Computed values

CdSc3N (space group Pm-3m), on the lattice of MgSc3N by DFT (LDA) => calculated band-gap energy 0.0 eV
LaBiO2Se (space group I4mm) by DFT (PBEsol) (remark: without LO-TO splitting) => highest-frequency Γ mode without LO–TO splitting 433 cm^-1